freestanding (100)-oriented tetragonal Hf0.5Zr0.5O2 (P42/nmc) thin film with a thickness of 8 cation layers, 3.6 x 3.6 x 5.2 Å reference cell for hkl, interleaved Hf and Zr planes, top and bottom surfaces each with 5 H2O adsorbed per 37 Å² cell / LDA on r2SCAN+rVV10 geometries (remark: not checked against measurements; it may have no barrier to the lower form; only metastable) / E_rel w.r.t. monoclinic P21/c bulk and H2O(g) at 0 K: -347.4 meV per cation
free-standing ZrO2 slab (parent phase: polar orthorhombic Pca21, orientation: (101), cation layers: 6), c as the polar axis, uptake of 3 H2O per surface plus transfer of 1 H⁺ from the positive to the negative surface, cell area 37 Å² / r2SCAN on r2SCAN+rVV10 geometries (remark: not checked against measurements) / E_rel w.r.t. monoclinic P21/c bulk and H2O(g) at 0 K: -8.7 meV per cation
freestanding (010)-oriented nonpolar Pbcn HfO2 thin film with a thickness of 6 cation layers, top and bottom surfaces each with 1 H2O added per 25 Å², Miller indices of the 4.9 × 5.7 × 5.2 Å cell / one-shot HSE06 on r2SCAN+rVV10 orbitals and geometries (remark: not checked against measurements; it may have no barrier to the lower form; only metastable) / E_rel w.r.t. monoclinic P21/c bulk and H2O(g) at 0 K: 236.6 meV per cation